First-principles data

We ran PBEsol on AlB2-type niobium diboride (+1% uniaxial strain along [1-100]) and found that its mean atomic volume is 9.1 A^3/atom.
We ran PBEsol on ordered InP0.4As0.6 (space group R3m) and found that its mean atomic volume is 27.0 A^3/atom.
We ran LDA on Cd2Zn3S3Se2 (space group R3m) (-1.5% uniaxial strain along [0001]) and found that its mean atomic volume is 22.1 A^3/atom.
We ran PET-OMat-S (machine-learned potential) on Co2Ni3CuAl6 (space group Cm) (-1.5% uniaxial strain along [001]) and found that its mean atomic volume is 12.0 A^3/atom.